According to SevenNet-0 (machine-learned potential), Sr2AlO4 (I4/mmm) has a shear modulus (Hill average) of 46.06 GPa, a Young's modulus (Hill average) of 122.3 GPa, an elastic constant C11 of 172.2 GPa, an elastic constant C12 of 77.95 GPa, an elastic constant C13 of 95.87 GPa and an elastic constant C33 of 186.0 GPa.

At the PET-OMAD-S (machine-learned potential) level, Li6SbAs (P4/nmm) (2 + 2 superlattice) shows a shear modulus (Hill average) of 24.67 GPa, a Young's modulus (Hill average) of 59.87 GPa, a Poisson's ratio (Hill average) of 0.214, a longitudinal speed of sound in a polycrystal of 4.618 km/s, a transverse speed of sound in a polycrystal of 2.787 km/s and an elastic Debye temperature of 367.3 K.

At the PET-OMat-S (machine-learned potential) level, Co2AlGa2 (P-3m1) shows a shear modulus (Hill average) of 66.74 GPa, a Young's modulus (Hill average) of 171.4 GPa, an elastic constant C11 of 220.9 GPa, an elastic constant C12 of 91.05 GPa, an elastic constant C13 of 72.33 GPa and an elastic constant C33 of 281.4 GPa.

At the PET-MAD-S 1.6 (machine-learned potential) level, monoclinic Mg2Zn4Se4TeS (Cm, no. 8) shows a shear modulus (Hill average) of 23.40 GPa, a Young's modulus (Hill average) of 61.27 GPa, a Poisson's ratio (Hill average) of 0.309, a longitudinal speed of sound in a polycrystal of 4.356 km/s, a transverse speed of sound in a polycrystal of 2.289 km/s and an elastic Debye temperature of 263.0 K.

At the PET-MAD-S 1.6 (machine-learned potential) level, orthorhombic Al2InNSb2 (Imm2, no. 44) shows a shear modulus (Hill average) of 34.29 GPa, a Young's modulus (Hill average) of 87.66 GPa, a Poisson's ratio (Hill average) of 0.278, a longitudinal speed of sound in a polycrystal of 4.696 km/s, a transverse speed of sound in a polycrystal of 2.603 km/s and an elastic Debye temperature of 302.2 K.

According to PET-OMat-S (machine-learned potential), orthorhombic strontium aluminum telluride (SrAl2Te4) (Cccm, no. 66) has a shear modulus (Hill average) of 13.64 GPa, a Young's modulus (Hill average) of 33.99 GPa, a Poisson's ratio (Hill average) of 0.246, a longitudinal speed of sound in a polycrystal of 3.004 km/s, a transverse speed of sound in a polycrystal of 1.743 km/s and an elastic Debye temperature of 177.0 K.

At the r²SCAN level, orthorhombic lead tin selenide (Pb3SnSe4) (Cmmm, no. 65) shows a shear modulus (Hill average) of 30.11 GPa, a Young's modulus (Hill average) of 75.67 GPa, a Poisson's ratio (Hill average) of 0.256, a longitudinal speed of sound in a polycrystal of 3.485 km/s and a transverse speed of sound in a polycrystal of 1.994 km/s.

According to PET-OMat-S+D3(BJ) (machine-learned potential), hexagonal lithium cadmium antimonide (LiCdSb) (P63mc, no. 186) has a shear modulus (Hill average) of 11.13 GPa, a Young's modulus (Hill average) of 30.69 GPa, an elastic constant C11 of 64.44 GPa, an elastic constant C12 of 53.54 GPa, an elastic constant C13 of 22.04 GPa and an elastic constant C33 of 62.90 GPa.

According to PET-MAD-S 1.6 (machine-learned potential), rhombohedral sodium lead mercury chloride (Na2PbHgCl6) (R3, no. 146) has a shear modulus (Hill average) of 7.58 GPa, a Young's modulus (Hill average) of 20.81 GPa, an elastic constant C11 of 37.80 GPa, an elastic constant C12 of 23.42 GPa, an elastic constant C13 of 21.75 GPa and an elastic constant C33 of 35.64 GPa.

At the SevenNet-l3i5 (machine-learned potential) level, ZrPtZn (Cmcm) shows a shear modulus (Hill average) of 31.94 GPa, a Young's modulus (Hill average) of 88.58 GPa, a Poisson's ratio (Hill average) of 0.386, a longitudinal speed of sound in a polycrystal of 3.972 km/s, a transverse speed of sound in a polycrystal of 1.709 km/s and an elastic Debye temperature of 220.2 K.

At the MACE-MPA-0 (machine-learned potential) level, BaAuZn2Ga (I4mm) shows a shear modulus (Hill average) of 17.31 GPa, a Young's modulus (Hill average) of 46.04 GPa, an elastic constant C11 of 75.29 GPa, an elastic constant C12 of 20.87 GPa, an elastic constant C13 of 39.32 GPa and an elastic constant C33 of 56.05 GPa.

According to PET-OMAD-S (machine-learned potential), monoclinic Ga2Si2O7 (C2/m, no. 12) has a shear modulus (Hill average) of 61.41 GPa, a Young's modulus (Hill average) of 165.4 GPa, a highest zone-centre vibration of the computed cell of 1198 cm⁻¹, a Poisson's ratio (Hill average) of 0.347, a longitudinal speed of sound in a polycrystal of 7.670 km/s and a transverse speed of sound in a polycrystal of 3.712 km/s.

According to MACE-MPA-0+D3(BJ) (machine-learned potential), Ag2InGaGeO6 (C2) has a shear modulus (Hill average) of 32.84 GPa, a Young's modulus (Hill average) of 88.85 GPa, a highest zone-centre vibration of the computed cell of 609.7 cm⁻¹, an energy of mixing from Ag2In2GeO6 and Ag2Ga2GeO6 in the C2/m structure of 12.10 meV/atom, a Poisson's ratio (Hill average) of 0.353 and a longitudinal speed of sound in a polycrystal of 4.854 km/s.

At the MACE-MPA-0 (machine-learned potential) level, tetragonal tantalum vanadium cobalt antimonide (TaVCo2Sb2) (P-4m2, no. 115) shows a shear modulus (Hill average) of 58.72 GPa, a Young's modulus (Hill average) of 157.2 GPa, an elastic constant C11 of 246.8 GPa, an elastic constant C12 of 134.4 GPa, an elastic constant C13 of 110.3 GPa and an elastic constant C33 of 260.4 GPa.

At the SevenNet-0 (machine-learned potential) level, hexagonal barium lithium gold arsenide (Ba2LiAuAs2) (P-6m2, no. 187) shows a shear modulus (Hill average) of 19.13 GPa, a Young's modulus (Hill average) of 49.80 GPa, an elastic constant C11 of 77.91 GPa, an elastic constant C12 of 37.64 GPa, an elastic constant C13 of 25.25 GPa and an elastic constant C33 of 55.02 GPa.

According to MACE-MPA-0 (machine-learned potential), Ca8Pd3Au (P422) has a shear modulus (Hill average) of 16.24 GPa, a Young's modulus (Hill average) of 41.89 GPa, an elastic constant C11 of 62.52 GPa, an elastic constant C12 of 23.43 GPa, an elastic constant C13 of 20.83 GPa and an elastic constant C33 of 46.59 GPa.

At the PET-OMAD-S (machine-learned potential) level, orthorhombic indium gallium aluminum antimonide (InGa2Al2Sb5) (Imm2, no. 44) shows a shear modulus (Hill average) of 24.95 GPa, a Young's modulus (Hill average) of 63.74 GPa, a Poisson's ratio (Hill average) of 0.277, a Vickers hardness (empirical estimate) of 3.768 GPa, a longitudinal speed of sound in a polycrystal of 3.986 km/s and a transverse speed of sound in a polycrystal of 2.212 km/s.

According to PET-MAD-S 1.6 (machine-learned potential), tetragonal CGe2Pb4Si (I-42m, no. 121) has a shear modulus (Hill average) of 23.61 GPa, a Young's modulus (Hill average) of 61.50 GPa, an elastic constant C11 of 74.84 GPa, an elastic constant C12 of 41.33 GPa, an elastic constant C13 of 40.42 GPa and an elastic constant C33 of 73.43 GPa.

At the PBEsol level, Hg8S3Se5 (R3m) shows a shear modulus (Hill average) of 14.69 GPa, a Young's modulus (Hill average) of 40.42 GPa, an elastic constant C11 of 79.11 GPa, an elastic constant C12 of 43.68 GPa, an elastic constant C13 of 39.16 GPa and an elastic constant C33 of 85.99 GPa.

At the PET-MAD-S 1.6 (machine-learned potential) level, TiNbSiC (P63mc) shows a shear modulus (Hill average) of 89.98 GPa, a Young's modulus (Hill average) of 230.7 GPa, an elastic constant C11 of 266.3 GPa, an elastic constant C12 of 110.0 GPa, an elastic constant C13 of 150.8 GPa and an elastic constant C33 of 232.2 GPa.

At the PBEsol level, monoclinic gold bismuth oxide (AuBiO2) (C2/m, no. 12) shows a shear modulus (Hill average) of 17.32 GPa, a Young's modulus (Hill average) of 47.85 GPa, a Poisson's ratio (Hill average) of 0.381, a longitudinal speed of sound in a polycrystal of 2.964 km/s and a transverse speed of sound in a polycrystal of 1.300 km/s.

According to PBEsol, GeSi5 (Cmc21) has a shear modulus (Hill average) of 45.55 GPa, a Young's modulus (Hill average) of 114.4 GPa, a Poisson's ratio (Hill average) of 0.256, a Vickers hardness (empirical estimate) of 6.878 GPa and a longitudinal speed of sound in a polycrystal of 7.196 km/s.

At the HSE06 level, orthorhombic intermetallic Mg2PtAg (Cmmm, no. 65) shows a shear modulus (Hill average) of 32.46 GPa, a Young's modulus (Hill average) of 87.38 GPa, a Poisson's ratio (Hill average) of 0.346, a longitudinal speed of sound in a polycrystal of 3.976 km/s, a transverse speed of sound in a polycrystal of 1.928 km/s and an elastic Debye temperature of 252.3 K.

At the GFN1-xTB (tight binding) level, In6NP4As (R3) shows a shear modulus (Hill average) of 22.81 GPa, a Young's modulus (Hill average) of 60.74 GPa, an elastic constant C11 of 92.84 GPa, an elastic constant C12 of 47.10 GPa, an elastic constant C13 of 37.48 GPa and an elastic constant C33 of 110.7 GPa.

At the PBEsol level, trigonal lanthanum zirconium bismuth oxide (LaZrBiO6) (P312, no. 149) shows a shear modulus (Hill average) of 46.66 GPa, a Young's modulus (Hill average) of 124.2 GPa, an elastic constant C11 of 217.4 GPa, an elastic constant C12 of 118.2 GPa and an elastic constant C13 of 89.28 GPa.

According to PBEsol, MgMoTeO6 (P312) (remark: doubtful) has a shear modulus (Hill average) of 42.26 GPa, a Young's modulus (Hill average) of 113.3 GPa, an elastic constant C11 of 231.7 GPa, an elastic constant C12 of 175.8 GPa, a Poisson's ratio (Hill average) of 0.340 and a longitudinal speed of sound in a polycrystal of 5.712 km/s.

According to MACE-MPA-0 (machine-learned potential), rhombohedral Cd2Pb3S3Te2 (R3m, no. 160) has a shear modulus (Hill average) of 9.56 GPa, a Young's modulus (Hill average) of 26.91 GPa, an elastic constant C11 of 57.30 GPa, an elastic constant C12 of 48.70 GPa, an elastic constant C13 of 38.13 GPa and an elastic constant C33 of 69.39 GPa.

According to SevenNet-l3i5 (machine-learned potential), tetragonal intermetallic Hf8Ag2CuNi (I4/mmm, no. 139) has a shear modulus (Hill average) of 28.06 GPa, a Young's modulus (Hill average) of 77.87 GPa, a highest zone-centre vibration of the computed cell of 156.5 cm⁻¹, a Poisson's ratio (Hill average) of 0.388, a longitudinal speed of sound in a polycrystal of 3.494 km/s and a transverse speed of sound in a polycrystal of 1.498 km/s.

According to AM05, rhombohedral aluminum rhodium fluoride (AlRhF6) (R-3, no. 148) has a shear modulus (Hill average) of 48.53 GPa, a Young's modulus (Hill average) of 115.7 GPa, a highest zone-centre vibration of the computed cell of 644.0 cm⁻¹, a transverse speed of sound in a polycrystal of 3.271 km/s and an elastic Debye temperature of 480.6 K.

According to PBEsol, monoclinic strontium cadmium oxide (Sr5CdO6) (C2/m, no. 12) has a shear modulus (Hill average) of 51.45 GPa, a Young's modulus (Hill average) of 131.4 GPa, a Poisson's ratio (Hill average) of 0.277, a longitudinal speed of sound in a polycrystal of 5.481 km/s and a transverse speed of sound in a polycrystal of 3.042 km/s.

According to PET-OMAD-S (machine-learned potential), hexagonal magnesium copper arsenide (MgCuAs) (P63/mmc, no. 194) has a shear modulus (Hill average) of 39.23 GPa, a Young's modulus (Hill average) of 100.5 GPa, an elastic constant C11 of 178.7 GPa, an elastic constant C12 of 101.9 GPa, an elastic constant C13 of 13.81 GPa and an elastic constant C33 of 119.8 GPa.

At the PET-OMAD-S (machine-learned potential) level, rhombohedral Zn3CdSeTe3 (R3m, no. 160) shows a shear modulus (Hill average) of 20.76 GPa, a Young's modulus (Hill average) of 54.60 GPa, an elastic constant C11 of 82.69 GPa, an elastic constant C12 of 35.51 GPa, an elastic constant C13 of 29.50 GPa and an elastic constant C33 of 88.90 GPa.